- conversion of singlet octahedral [MgF(OH)(H2O)4] to singlet trigonal bipyramidal [MgF(OH)(H2O)3] in aqueous solution, stoichiometry completed with H₂O(l): ωB97M-V/SMD//B3LYP-D4 with 12 explicit outer waters and a learned potential's vibrations (remark: not checked against measurements; unsure by about 10 kJ/mol) ΔG°(25 °C) 19.0 kJ mol⁻¹
- the aqueous conversion of [Zr(CH4N2O)(OH)4(H2O)] (distorted octahedral, singlet, ligand bound by 1 carbonyl O) to [Zr(CH4N2O)(OH)4] (trigonal bipyramidal, singlet, ligand bound by 1 carbonyl O), balanced by liquid water; ligand, in any protonation state: urea: PBE0-D3(BJ)/SMD//B3LYP-D4 with no outer waters (remark: not checked against measurements) ΔG°(25 °C) 4.0 kJ mol⁻¹
- aqueous conversion of [Ca(C2H4O7P2)(H2O)4]²⁻ (octahedral, singlet, ligand bound by 2 phosphoryl O, protonated at alcohol O) to [Ca(C2H4O7P2)(H2O)5]²⁻ (capped octahedral, singlet, ligand bound by 2 phosphoryl O, protonated at alcohol O), balanced by liquid water; ligand, in any protonation state: 1-hydroxyethane-1,1-diphosphonate: ωB97M-V/SMD//B3LYP-D4 with 12 explicit outer waters and a learned potential's vibrations (remark: not checked against measurements; unsure by about 10 kJ/mol) ΔG°(25 °C) 17.0 kJ mol⁻¹
- aqueous conversion of [Ge(C3H4O3)(OH)2(H2O)] (trigonal bipyramidal, singlet, ligand bound by 1 alcohol O and 1 carboxyl O) to [Ge(C3H4O3)(OH)2] (tetrahedral, singlet, ligand bound by 1 alcohol O and 1 carboxyl O), balanced by liquid water; ligand, in any protonation state: L-lactate: r2SCAN-D4/SMD//B3LYP-D4 with no outer waters (remark: not checked against measurements) ΔG°(25 °C) 14.3 kJ mol⁻¹